Computed values

Within rev-vdW-DF2, CH₃CH₂I* dissociation to CH₂CH₂I* and H* on the Ru(0001) surface at a Cp precoverage of 1.9 nm⁻² (surface cell area 1.59 nm²) (remark: this method missed its lab check on clean surfaces' barriers; the saddle is mainly another motion than the bond's breaking; a reactant or product has no intact minimum; the clean surface's cell may differ in width; the clean surface's value is doubtful; further bonds break past the saddle) is found to have a ΔETS relative to the clean surface (gas-phase reference for both) of 0.20 eV. the loss of one H atom from adsorbed HCOOH to the Mo(110) surface, leaving HCOO* and H*, at a C₆H₆ precoverage of 1.7 per nm² (surface cell area 1.75 nm²) was studied in optB88-vdW//rev-vdW-DF2 (remark: the same calculation in rev-vdW-DF2 missed its lab check on clean surfaces' barriers; the clean surface's cell may differ in width), where its ΔETS relative to the clean surface (gas-phase reference for both) equals -0.09 eV. CH₃OH(ads) → CH₃O(ads) + H(ads) on MeCp-covered Rh(211) (1.7 MeCp/nm²) (surface cell area 1.78 nm²) was studied in r2SCAN+rVV10//rev-vdW-DF2 (remark: the same calculation in rev-vdW-DF2 missed its lab check on clean surfaces' barriers; the layer has a lower arrangement that the search missed; the slab's lower magnetic state isn't used; the clean surface's cell may differ in width), where its ΔETS relative to the clean surface (gas-phase reference for both) equals 0.08 eV.